According to r2SCAN, the NiSi3P3(010) surface (P21) (terminated by Si over Si and 2 Si) has a work function φ of 5.2 eV.
At the r2SCAN level, the Y3In5(111) surface (Cmcm) (terminated by Y over Y and 2 In) shows an outward displacement of the outermost Y atoms relative to the slab centre of -0.18 angstrom.
According to r2SCAN with HSE06 band edges, a substitutional B impurity at the Sn site (BSn) in half-Heusler ZrNiSn (F-43m) (defect formation energy minimized over growth conditions) has a formation energy in the +1 charge state with the Fermi level at the valence band maximum of 3.64 eV, a formation energy in the 0 charge state with the Fermi level at the valence band maximum of 3.39 eV and a formation energy in the -1 charge state with the Fermi level at the valence band maximum of 3.42 eV.
According to r2SCAN, the (001) surface of Sc2Pt (Pnma) (ending in Sc over Pt) has an outward displacement of the outermost Sc atoms relative to the slab centre of -0.07 angstrom.
At the r2SCAN with HSE06 band edges level, Sr on Ag's site in Ag2Ta4O11 (R-3c) (in equilibrium with the phases into which the crystal would decompose) (remark: further charges may be stable) shows a formation energy in the +1 charge state with the Fermi level at the valence band maximum of -1.51 eV and a formation energy in the 0 charge state with the Fermi level at the valence band maximum of 2.62 eV.
At the r2SCAN+rVV10 level, Sr2PtAl (R3m) shows a DOS(E_F) (with SOC) of 0.82 per eV per atom.
At the r2SCAN+U level, a statistically disordered mixed crystal of V0.75Ir0.25O2 (Pmma) (remark: The cell didn't keep the structure that is given, since the atoms of one kind of site moved 0.10 Å together, so its values are those of a distorted form) shows a formation enthalpy of -2.1 eV atom⁻¹.
According to r2SCAN with HSE06 band edges, a substitutional La impurity at the Sr site (LaSr) in SrIn2O4 (Pnma) (defect formation energy minimized over growth conditions) (remark: further charges may be stable) has a formation energy in the +1 charge state with the Fermi level at the valence band maximum of -2.85 eV and a formation energy in the 0 charge state with the Fermi level at the valence band maximum of 0.59 eV.
At the r2SCAN level, the (112) surface of Hf2ON2 (I4/mmm) (ending in Hf over ON2) shows an unoccupied surface-state depth (E_c − E_ss) of 1.12 eV and a mean tensile surface stress (τ_11 + τ_22)/2 of -0.5 N/m.
According to r2SCAN, Mg on Si's site next to a vacancy of Si in 4H-SiC (P63mc) (remark: Mg_Si–v_Si(+2) can rearrange into a lower defect; Mg_Si–v_Si can rearrange into a lower defect; at or just beyond a band edge in HSE06) has a transition level ε(+2/+1) measured from the VBM of -0.26 eV.
According to r2SCAN with HSE06 band edges, a substitutional N impurity at the O site (NO) in double perovskite La2ZnPtO6 (4e site, x = 0.26, y = 0.7, z = 0.05, in the growth limit that most favours the defect) has a formation energy in the +1 charge state with the Fermi level at the valence band maximum of 2.78 eV, a formation energy in the 0 charge state with the Fermi level at the valence band maximum of 3.91 eV and a formation energy in the -1 charge state with the Fermi level at the valence band maximum of 5.55 eV.
At the HSE06 level, the complex formed by a substitutional Ge impurity at the Zr site and a substitutional Ge impurity at the Zr site (GeZr–GeZr) in monoclinic ZrO2 (P21/c) shows a pairing energy (> 0 is attractive) for Fermi level at the host's own trapped hole's level of 0.15 eV, a pairing energy (> 0 is attractive) for Fermi energy at mid-gap of 0.41 eV, a pairing energy (> 0 is attractive) for Fermi energy at the conduction band edge of -0.39 eV and a pairing energy (> 0 is attractive) for neutral defects of 0.41 eV.
According to r2SCAN+rVV10 with HSE06 band edges, a Te antisite on the Se site (TeSe) in ordered ZnTe0.75Se0.25 (P-43m) (defect formation energy minimized over growth conditions) (remark: Its formation energy is below zero at every Fermi level, so either the crystal takes up this defect in bulk, or a competing phase that would limit it isn't listed) has a defect formation energy at mid-gap of -0.12 eV.
At the r2SCAN+rVV10 level, the (221) surface of In2Sn2S3 (C2/c) (ending in S over S and In4Sn4S2) shows an E_surf of 0.4 J/m2.
At the HSE06 level, the complex formed by a substitutional F impurity at the O site and a substitutional Zr impurity at the Al site (FO–ZrAl) in alpha-Al2O3 (R-3c) shows a pairing energy (> 0 is attractive) for F_O^{+1} + Zr_Al^{+1} ⇌ (F_O-Zr_Al)^{+2} of -0.50 eV, a pairing energy (> 0 is attractive) for F_O^{+1} + Zr_Al^{0} ⇌ (F_O-Zr_Al)^{+1} of 0.19 eV, a pairing energy (> 0 is attractive) for F_O^{+1} + Zr_Al^{-1} ⇌ (F_O-Zr_Al)^{0} of 1.08 eV, a pairing energy (> 0 is attractive) for F_O^{-1} + Zr_Al^{0} ⇌ (F_O-Zr_Al)^{-1} of 2.09 eV and a pairing energy (> 0 is attractive) for F_O^{-1} + Zr_Al^{-1} ⇌ (F_O-Zr_Al)^{-2} of 2.38 eV.
At the r2SCAN level, the CuMn(PO4)2(10-1) surface (P21/m) (terminated by 2 O over O, from the bulk band edges) shows an E_vac − E_VBM of 7.5 eV.
At the HSE06 level, the CsSeCN(100) surface (Pnma) (terminated by Se over C (out of CsC), N, Cs (out of CsC) and Se, from the bulk band edges) shows an EA of 2.3 eV.
According to r2SCAN+U, the (010) face of SrCo(AsO4)(OH) (P212121) (terminated by O over H and 2 O) has an atom-projected moment m of the Co atoms closest to the surface of 2.51 Bohr magnetons.
According to r2SCAN, the (10-10) surface of Tb3Co11B4 (P6/mmm) (ending in CoB2 over 6 Co) has a work function φ of 5.2 eV.
At the r2SCAN level, the Cu6Zn3Sn3Se4S8(010) surface (Cm) (terminated by Cu4S4 (out of Cu6S6) over Zn3Sn3Se4S2, from the bulk band edges) shows an EA of 5.2 eV.
At the r2SCAN with HSE06 band edges level, a S monovacancy (VS) in orthorhombic perovskite CaZrS3 (Wyckoff 4c, x = 0.46, y = 0.25, z = 0.63, in the chemical potential limit that most favors the defect) (remark: further charges may be stable) shows a defect formation energy at mid-gap of 0.53 eV.
According to DD-RSH-CAM, interstitial H in Sn2(SO4)3 (P-1) (remark: further charges may be stable) has a transition level ε(+1/-1) measured from the VBM of 3.85 eV and a transition level ε(+1/-1) measured down from the CBM of 2.55 eV.
At the HSE06 level, interstitial O (O_i) in 6H-BaTiO3 (remark: further charges may be stable; The perfect crystal gains by a distortion that a defect or a carrier set off in another calculation, so it is probably unstable at 0 K, and these numbers are for the undistorted form) shows a transition level ε(0/-2) measured from the VBM of 2.27 eV and a transition level ε(0/-2) measured down from the CBM of 1.04 eV.
According to r2SCAN, the (0001) surface of La2MnIr3 (R-3m) (ending in Mn over La) has a work function φ of 3.2 eV.